Calculations on orthorhombic Ti4Ta3VMn2 intermetallic (No. 38) with r²SCAN yield a density of states within about 0.4 eV of the Fermi level of 1.121 states/eV per atom and a highest zone-centre vibration of the computed cell of 309.4 cm⁻¹.